First-principles data

formula; system; theory; remark; result
InGaZnO4 (amorphous, quench rate = 270 K/ps); "In atom (bonded to 5 O; 2.82 Å from the defect) at interstitial H (charge -1; as H on metal; nearest metals In at 1.8 Å, Zn at 2.1 Å, In at 2.8 Å, Ga at 3.1 Å and Zn at 3.3 Å)"; DFT (r2SCAN); "not checked against measurements; a learned potential made the glass; usually not the lowest form at this charge; includes a lasting rearrangement of the glass; without the cell's charged background, about 0.2 eV higher per unit of positive charge; with the core hole its sign may differ"; "initial-state In 1s binding-energy shift (relative to its element's mean in the defect-free film) -0.17 eV; initial-state In 1s binding-energy shift (relative to the same atom without the defect) -0.14 eV"
SiOCH model surface of methylated a-SiO2 (2.8 Si-CH3/nm², 1.4 OH/nm²); reaction O-H* + Ru(cymene)(chd) → O-Ru(cymene)(chd·H)* (Ru(cymene)(chd) = (1,3-cyclohexadiene)(p-cymene)ruthenium), 1.45 nm² cell, gas at 10 Pa; transition-state theory on ωB97M-V//r2SCAN+rVV10; "r2SCAN+rVV10 missed its lab check on sticking probabilities; a lower path may exist; one patch of a glass that a learned potential made; the product can fall back, so it assumes a further step that takes 1 s; the slab may have a lower form"; "log10 of the net rate per site in s⁻¹, ignoring competing reactions (150 °C) -8.4; log10 of the net rate per site in s⁻¹, ignoring competing reactions (250 °C) -9.9; log10 of the net rate per site in s⁻¹, ignoring competing reactions (350 °C) -10.9; log10 of the net rate per site in s⁻¹, ignoring competing reactions (450 °C) -11.7"